Computed values

SrPb2SnTe3S (Pm), +2% uniaxial strain along [100], other dimensions held | LAK | average electron effective mass: 0.34 m_e